DFT results

Within MGGAC, double perovskite AgCs2SbBr6 (space group Fm-3m, #225) is found to have a calculated direct band gap of 2.545 eV.